First-principles data

compound	symmetry	system	method	remark	surface energy σ [J m-2]
Bi3SbSe6	P21/m	(010) surface, 8.2 Å film	N12	doubtful: it includes the strain energy of another functional's geometry	0.13